Simulation summary

LiMo2O4 (Cc) by r²SCAN+U → volumetric mass density 5.24 g/cm^3, energy relative to competing phases 33 meV/atom